{"formula": "Ga4Ni3Na6K2", "sg": "No. 164", "xc": "r2SCAN+rVV10", "cell volume per atom [Å3/atom]": 30.0}
{"formula": "monoclinic NaSbS2", "sg": "C2/c", "xc": "r2SCAN meta-GGA", "crystallographic density Dx [g/cc]": 3.56, "E_hull (compound itself excluded from the hull) [meV per atom]": -58, "cohesive energy [eV atom⁻¹]": 3.19, "experiment": "NaSbS2 (β, NaCl type, high-temperature modification, Fm-3m): density 3.54 g/cm³ (directly measured, not X-ray density)"}
{"formula": "NbAgRb2Te4", "sg": "No. 70", "xc": "r2SCAN+rVV10", "low-frequency dielectric constant": 8.6}
{"formula": "PbCaBa2F8", "sg": "No. 123", "xc": "r2SCAN meta-GGA", "remark": "without LO-TO splitting", "ω_max(Γ) [cm-1]": 347}
{"formula": "NaAsP2S6", "sg": "No. 146", "xc": "r2SCAN meta-GGA", "net magnetic moment μ [μB per atom]": 0.00}
{"formula": "BiAuSeBr2", "sg": "Cmcm", "xc": "r2SCAN+D4", "formation energy from the elements [eV atom⁻¹]": -0.44}
{"formula": "YBeB", "sg": "P63/mmc", "xc": "r2SCAN meta-GGA", "net magnetic moment μ [μB per atom]": 0.09}
{"formula": "ZrGeO4", "sg": "I41md", "xc": "r2SCAN meta-GGA", "electronic dielectric constant": 4.55, "frequency of the lowest Γ-point optical mode [cm-1]": 37, "highest zone-centre vibrational frequency including the LO shift [cm-1]": 830}
{"formula": "K2RhInH6", "sg": "Fm-3m", "xc": "DD-r2SCANH with spin-orbit coupling", "DD-r²SCANH direct–fundamental gap difference Eg,dir − Eg [eV]": 0.00}
{"formula": "CaBe2Ge2-type Pt2SrAs2", "xc": "r2SCAN+rVV10", "highest zone-centre vibrational wavenumber excluding the longitudinal-optical (LO) shift [cm-1]": 214, "lowest optical phonon frequency [cm-1]": -56}
{"formula": "ZrBaSe2", "sg": "No. 123", "xc": "r2SCAN meta-GGA", "formation energy from the elements [eV atom⁻¹]": -1.40}
{"formula": "WV4O13", "sg": "No. 6", "xc": "r2SCAN meta-GGA", "calculated band gap [eV]": 1.58}